formula  space group  system  method  result
HfZr3Nb2N6  P3m1  -  DFT-PBE  near-Fermi-level density of states (DOS, window half-width ≈ 0.4 eV) 0.371 states/eV per atom
GeSi3O8  Pmmm  +0.8% biaxial strain parallel to (001)  DFT-PBEsol  atomic volume 8.4 Å³/atom